[r2SCAN+rVV10] polar o-HfO2 co-doped on the cation sublattice with Sr (6.25%) and Nb (12.5%), zero pressure, one Hf26Nb4Sr2O64 SQS: ECN of Nb = 6.2, mean bond length around Nb = 2.036 Å, ECN of Hf = 6.6, mean bond length around Hf = 2.128 Å, ECN of Sr = 6.9, mean bond length around Sr = 2.387 Å
[r²SCAN] In substituting for Al at the Σ5 (310)[001] symmetric tilt grain boundary in θ-CuAl2, substituting for Al 1.5 Å from the boundary plane, one solute atom per 0.91 nm² (remark: not checked against measurements): segregation energy relative to a substitutional site in bulk CuAl2 (negative = favorable segregation) = -0.11 eV